Calculated properties

TlCr3S5 [C2/m] by DFT (r2SCAN) → K/μ 1.63, speed of longitudinal sound waves 4.58 km/s, shear wave velocity 2.66 km/s, Debye-averaged speed of sound 2.96 km/s, T_Debye 329 K, κph,min 0.77 W/(m K)
V2Te3 [P21/m] by DFT (r2SCAN) → Fermi-level DOS projected onto V 3d orbitals (per eV per V atom) 0.29, Fermi-level DOS projected onto Te 5s orbitals (per eV per Te atom) 0.002, Fermi-level DOS projected onto Te 5p orbitals (per eV per Te atom) 0.063